Computed values

compound; symmetry; system; theory; remark; bulk modulus [GPa]
MgPb5Se3Te3; P3m1, trigonal; -; MACE-MPA-0 (machine-learned potential); -; 43
AlIn2BSb4; Amm2, orthorhombic; -; PET-MAD-S 1.6 (machine-learned potential); -; 52
AsBi; C2/m, monoclinic; -; SevenNet-0 (machine-learned potential); -; 33
intermetallic YPdAl5; P4/mmm, tetragonal; -; HISS+SOC; -; 99
SrSbAsO6; P312, trigonal; -; PBEsol; -; 108
ZnAg2GeSe3Te; Cm, monoclinic; -; PET-OMat-S (machine-learned potential); -; 46
K5AuO2Se; P4/mmm; -; PBEsol; -; 27
Ca2AlNbO6; Fm-3m; -; PBEsol; -; 186
RhPdP; P4/nmm; on the lattice of RhPdAs; r2SCAN; -; 93
cadmium zinc telluride Cd6ZnTe7; R3m, rhombohedral; -; Stillinger-Weber (force field); -; 44
magnesium aluminum zirconium oxide MgAl2ZrO6; P-3m1, trigonal; -; rigid-ion Morse (force field); -; 192
Ti2Si3C5; I-4m2, tetragonal; -; MACE-MPA-0 (machine-learned potential); -; 172
intermetallic FePt3Ni2; P-1, triclinic; ordered, space group P-1; EAM (force field); -; 207
Mg3BeTeS3; Amm2, orthorhombic; -; PET-OMAD-S+D3(BJ) (machine-learned potential); -; 59
Zn2SbNi3O8; R-3m, rhombohedral; -; r2SCAN; not the ground state; 178
ordered Rb0.25K0.75I; Cmmm, orthorhombic; lattice parameters set to RbTl3I4 values; PBEsol; -; 15